compound  case  functional  remark  log10 of the equilibrium fractional coverage by the intact molecule, ignoring reactions (250 °C)
amorphous SiO2 with 4.1 OH per nm²  (cyclopentadienyl)tris(dimethylamido)hafnium adsorbed on a full inhibitor layer of (dimethylamino)trimethylsilane (bound by SiMe3(NMe2) + H* → SiC3H9* + C2H7N; 2.8 per nm²), 1.45 nm² cell, gas at 10 Pa  transition-state theory on ωB97M-V//r²SCAN+rVV10  not checked against measurements; one patch of a glass that a learned potential made; the slab has a lower form; with estimated vibrations  -8.8